Computed values

HSE06 predicts that Bi on Zn's site in wurtzite ZnO [P63mc] (charge +2, spin 1/2, about C3v symmetry, nucleus: Zn with 4 O at 1.92 to 2.05 Å, 2.05 Å from the atom with the most spin, mean of 6 alike) has a quadrupole coupling constant of ⁶⁷Zn of 20.0 MHz, a η_EFG of 0.39, a Voronoi spin population of the atom of 0.001 electrons, a s-orbital spin population in the atom's PAW sphere of -0.001 electrons and a d-orbital spin population in the atom's PAW sphere of 0.002 electrons.
HSE06 gives Mg on the Al site next to Zn on the Al site (Mg_Al–Zn_Al) in alpha-aluminum(III) oxide [R3̄c, no. 167] (charge +1, spin 3/2, about C1 symmetry, nucleus: Zn with 5 O at 1.90 to 2.07 Å, part of the defect, 5.62 Å from the atom with the most spin) a quadrupole coupling constant of ⁶⁷Zn of -17.3 MHz, a η_EFG of 0.86, a Voronoi spin population of the atom of 0.146 electrons, a s-orbital spin population in the atom's PAW sphere of -0.026 electrons, a p-orbital spin population in the atom's PAW sphere of -0.030 electrons and a d-orbital spin population in the atom's PAW sphere of 0.201 electrons.
r2SCAN on HSE06 geometries predicts that Zn on the Al site next to Zr on the Al site (Zn_Al–Zr_Al) in wurtzite aluminium nitride (charge +1, spin 1/2, about Cs symmetry, nucleus: Zn with 4 N at 1.96 to 2.18 Å, part of the defect, 2.18 Å from the atom with the most spin) has a quadrupole coupling constant of ⁶⁷Zn of 46.8 MHz and a Voronoi spin population of the atom of 0.057 electrons.
HSE06 predicts that N on the O site next to Zn on the In site (N_O–Zn_In) in cubic diindium trioxide (charge +2, spin 1, on the In site with 6 O at a mean 2.19 Å, about C1 symmetry, nucleus: Zn with 4 O at 1.98 to 2.10 Å and 1 N at 2.21 Å, part of the defect, 2.21 Å from the atom with the most spin) has a quadrupole coupling constant of ⁶⁷Zn of 39.9 MHz, a η_EFG of 0.40, a Voronoi spin population of the atom of 0.027 electrons, a s-orbital spin population in the atom's PAW sphere of -0.001 electrons, a p-orbital spin population in the atom's PAW sphere of 0.005 electrons and a d-orbital spin population in the atom's PAW sphere of 0.018 electrons.
HSE06 gives Hf on the In site next to a Zn-on-Ga antisite defect (Hf_In–Zn_Ga) in InGaZnO₄ (indium gallium zinc oxide) [P2/m, no. 10] (Ga and Zn ordered in rows, charge +1, spin 1/2, on the In site with 6 O at a mean 2.19 Å, about Cs symmetry, nucleus: Zn with 4 O at 1.96 to 1.99 Å, part of the defect, 2.64 Å from the atom with the most spin) a quadrupole coupling constant of ⁶⁷Zn of 3.49 MHz, a η_EFG of 0.30, a Voronoi spin population of the atom of 0.003 electrons, a s-orbital spin population in the atom's PAW sphere of -0.003 electrons, a p-orbital spin population in the atom's PAW sphere of -0.004 electrons and a d-orbital spin population in the atom's PAW sphere of 0.010 electrons.
PBEsol on HSE06 geometries gives Fe on the Ga site next to Zn on the Ga site (Fe_Ga–Zn_Ga) in beta-gallium sesquioxide [C2/m, no. 12] (charge +2, spin 3, on the Ga site with 4 O at a mean 1.84 Å and the Ga site with 6 O at a mean 2.00 Å, about C1 symmetry, nucleus: Zn with 4 O at 1.89 to 2.00 Å, part of the defect, 3.3 Å from the atom with the most spin) (remark: the ground state is unsure; not a gapped ground state in this method) a quadrupole coupling constant of ⁶⁷Zn of -18.0 MHz and a Voronoi spin population of the atom of 0.032 electrons.
DD-PBE0 on HSE06 geometries gives Zn on Ga's site next to a vacancy of N in wurtzite GaN [P63mc] (charge +1, spin 1/2, about Cs symmetry, nucleus: Zn with 3 N at 1.95 to 1.96 Å, part of the defect, 3.5 Å from the atom with the most spin) (remark: this charge is never the stable one) a quadrupole coupling constant of ⁶⁷Zn of 65.9 MHz and a Voronoi spin population of the atom of 0.088 electrons.
HSE06 predicts that Zn on a lattice site (Zn_C) in diamond (carbon) (charge +1, spin 3/2, about Td symmetry, nucleus: Zn with 4 C at 1.82 Å, part of the defect, 1.82 Å from the atom with the most spin) has a quadrupole coupling constant of ⁶⁷Zn of 0.00 MHz, a Voronoi spin population of the atom of 0.337 electrons, a s-orbital spin population in the atom's PAW sphere of -0.024 electrons, a p-orbital spin population in the atom's PAW sphere of 0.376 electrons and a d-orbital spin population in the atom's PAW sphere of 0.131 electrons.